formula; system; method; remark; result
otherwise Cl-terminated Ge(001)-(2×1); reaction Cl* + H* → HCl(g) (recombinative desorption) at the two atoms of one dimer (Ge-Cl and Ge-H), 2.56 nm² simulation cell; r2SCAN+rVV10; this method missed its lab check on barriers; "activation barrier 1.60 eV; reverse barrier (from the adsorbed products) 0.13 eV; overall barrier (largest rise from any state to a later one, desorption included) 1.97 eV"
H-covered GaN(0001)-2×2 with N adatoms; "reaction B(C2H5)3(g) + H* → B(C2H5)2* + C2H6(g) (exchange with a surface group; the molecule's C atom bonds to the surface group's H atom, and the rest of the molecule stays on the surface) at a surface N adatom, 1.05 nm² cell"; ωB97M-V//r2SCAN+rVV10; "not checked against measurements; a higher saddle may lie on the way"; "activation barrier (from an intermediate) 1.86 eV; transition-state energy (relative to the separated reactants) -0.81 eV; reverse barrier (from an intermediate) 1.93 eV"
clean Si(001)-2×1, with one As atom just under the site; reaction BH3(g) → BH2* + H* (dissociative adsorption) at the two atoms of one dimer (bare Si and bare Si), 2.36 nm² cell; HSE06-D3(BJ)//r2SCAN+rVV10; "r2SCAN+rVV10 missed its lab check on barriers; its electronic state is in doubt"; "activation barrier (from the adsorbed state) 0.21 eV; transition-state energy (relative to the separated reactants) -1.83 eV; reverse barrier 0.01 eV"
hydroxylated m-HfO2(001) with 7.6 bridging OH groups per nm²; "reaction O-H* + (O)2Hf(NEtMe)2* → (O)3Hf(NEtMe)* + HNEtMe (later ligand exchange; following O-H* + Hf(NEtMe)4 → O-Hf(NEtMe)3* + HNEtMe and then O-H* + O-Hf(NEtMe)3* → (O)2Hf(NEtMe)2* + HNEtMe; the grafted Hf is bonded to three O of the surface), 1.06 nm² simulation cell"; r2SCAN+rVV10; "this method missed its lab check on barriers; may be largely strain"; "activation barrier 0.85 eV; reverse barrier (from the adsorbed products) 1.22 eV; overall barrier (largest rise from any state to a later one, desorption included) 1.30 eV"
OH-terminated a-SiO2, 4.1 OH/nm²; "etch step (*O)2SiF2 + HCl(g) → (*O)SiClF2 + *OH (HCl breaking the Si-O back bond; once the site has reacted with 1 HF), Si site with initial d(Si–F) = 1.57, 1.58 Å and d(Si–O) = 1.59, 1.61 Å, 1.45 nm² supercell"; rev-vdW-DF2//r2SCAN+rVV10; "r2SCAN+rVV10 missed its lab check on barriers; one patch of a glass that a learned potential made; one site of one small amorphous model; the surface is metastable, as it has a lower form"; "activation barrier (from the adsorbed state) 1.32 eV; transition-state energy (relative to the separated reactants) 0.93 eV; reverse barrier 0.96 eV"
otherwise H-terminated Si(001)-(2×1) with nonrebonded SB steps; reaction SiH3Cl(g) → SiH3* + Cl* (dissociative adsorption) at two neighbouring atoms of a step's edge (bare Si and bare Si), 4.73 nm² simulation cell; HSE06-D3(BJ)//r2SCAN+rVV10; "r2SCAN+rVV10 missed its lab check on barriers; a spin crossing wasn't calculated"; "activation barrier (from the adsorbed state) 0.25 eV; transition-state energy (relative to the separated reactants) -0.19 eV; reverse barrier 2.34 eV; overall barrier (largest rise from any state to a later one) 0.25 eV"
NH2/NH-terminated β-Si3N4(10-10) (4.5 NH2/nm², 4.5 NH/nm²); etch step (*N)3Si(NH2) + HF(g) + HF(g) → (*N)2SiF(NH2) + *NH + HF(g) (HF breaking the Si-N back bond, with a second HF as the proton's relay), lateral cell size: 1.32 nm²; HSE06-D3(BJ)//r2SCAN+rVV10; "r2SCAN+rVV10 missed its lab check on barriers; a higher saddle may lie on the way; a lower adsorbed state, with the proton already passed, may exist; a lower path may exist; a proton is already shared or passed in the adsorbed state; the saddle covers only a later part of the step"; activation barrier (from the adsorbed state) 2.12 eV
Si0.5Ge0.5(100)(2×1) with one H per dimer atom; etch step (*Ge)2(*SiH)Ge(OH) + H2O(g) + H2O(g) → (*Ge)2Ge(OH)2 + *SiH2 + H2O(g) (H2O breaking the Ge-Si dimer bond, with a second H2O as the proton's relay), in-plane supercell area: 1.22 nm2; r2SCAN+rVV10; "this method missed its lab check on barriers; a higher saddle may lie on the way; a lower path may exist; one random arrangement of the alloy; the saddle covers only part of the step"; "activation barrier (from the adsorbed state) 1.42 eV; transition-state energy (relative to the separated reactants) 0.51 eV; reverse barrier (from the adsorbed products) 1.18 eV"
H-covered 4H-SiC(000-1) with bilayer steps; "reaction SiH2Cl2(g) + H* → SiH2Cl* + HCl(g) (exchange with a surface group; the two bonds swap partners) at a surface Si atom at a step's edge, 2.62 nm² cell"; RPBE//r2SCAN+rVV10; "not checked against measurements; a higher saddle may lie on the way"; "activation barrier (from the adsorbed state) 2.59 eV; transition-state energy (relative to the separated reactants) 2.77 eV; reverse barrier (from the adsorbed products) 1.59 eV; overall barrier (largest rise from any state to a later one, desorption included) 2.77 eV"
amorphous InGaZnO4 with 6.9 OH per nm²; reaction OH* + aniline → NHPh* + H2O, 1.16 nm² cell; HSE06-D3(BJ)//r2SCAN+rVV10; "r2SCAN+rVV10 missed its lab check on barriers; one patch of a glass that a learned potential made; the slab has a lower form"; "activation barrier (from the adsorbed state) 0.68 eV; transition-state energy (relative to the separated reactants) -0.52 eV"
clean GaN(10-10) surface with one substitutional aluminum atom at the nearest like top-layer site not directly bonded to the reacting site; "reaction NH3(g) → NH2* + H* (dissociative adsorption; NH2 goes to the Ga atom and H to the N atom) at two bonded surface atoms (bare Ga and bare N), 1.32 nm² simulation cell"; rev-vdW-DF2//r2SCAN+rVV10; "r2SCAN+rVV10 missed its lab check on barriers; a higher saddle may lie on the way; the adsorbed state is at another site"; activation barrier (from the adsorbed state) 1.21 eV
bare Mo(110); "reaction AlMe2(OiPr) → C5H12AlO* + H* (by C-H scission; AlMe2(OiPr) = isopropoxodimethylaluminium), 1.12 nm² cell"; RPBE//r2SCAN+rVV10; "r2SCAN+rVV10 missed its lab check on barriers; a lower path may exist; other bonds change too"; "activation barrier (from the adsorbed state) 0.37 eV; transition-state energy (relative to the separated reactants) -0.45 eV; largest barrier from a minimum on the path itself 0.50 eV"
H-covered Si(001)-2×1, with one Sb atom as the first atom's partner in its dimer; reaction H* + H* → H2(g) (recombinative desorption) at neighbouring atoms of two dimers in one row (Si-H and Si-H), no H on Sb, 2.36 nm² cell; ωB97M-V//r2SCAN+rVV10; r2SCAN+rVV10 missed its lab check on barriers; "activation barrier 2.86 eV; reverse barrier (from the adsorbed products) 0.18 eV; overall barrier (largest rise from any state to a later one, desorption included) 2.86 eV"
bare Cu(111); reaction WCl5 → WCl4* + Cl* (dissociative adsorption), 0.88 nm² cell; rev-vdW-DF2//r2SCAN+rVV10; r2SCAN+rVV10 missed its lab check on barriers; "activation barrier (from the adsorbed state) 0.24 eV; transition-state energy (relative to the separated reactants) -1.67 eV; reverse barrier 0.35 eV"
fluorinated α-Al2O3(0001), with 15.3 bridging F per nm²; etch step *AlF3 + *O + HF(g) + HF(g) → *AlF3-F + *O-H + HF(g) (HF splitting its H-F bond over AlF3 and O, with a second HF as the proton's relay), 1.37 nm² cell; RPBE//r2SCAN+rVV10; "not checked against measurements; a lower path may exist; a surface atom is also pulled from its site"; "activation barrier (from the adsorbed state) 4.43 eV; transition-state energy (relative to the separated reactants) 4.33 eV; reverse barrier (from the adsorbed products) 4.05 eV"
bare TiN(100); "reaction [C5H9O2]* + Ru(EtCp)2 → EtCp* + [C5H9O2]Ru(EtCp)* (Ru(EtCp)2 = bis(ethylcyclopentadienyl)ruthenium) at a full inhibitor layer of pivalic acid (bound by tBuCOOH → C5H9O2* + ½ H2; 3.9 per nm²), less one molecule per cell,, 1.78 nm² cell"; rev-vdW-DF2//r2SCAN+rVV10; "not checked against measurements; a lower path may exist; a structure isn't fully relaxed; from a constrained structure, not a true saddle; its electronic state is in doubt"; activation barrier (from the adsorbed state) 7.60 eV